Calculated properties

enargite-type Cu3PSe4; r2SCAN; static dielectric constant ε_0 13.8
CsCl-type BiTh; LDA; net magnetic moment μ 0.00 μB/atom